[DFT (r2SCAN)] Ta5GaSi2 (space group Fmmm, no. 69), Cd_Ga defect, 1 in 4: energy of substitution = 2.21 eV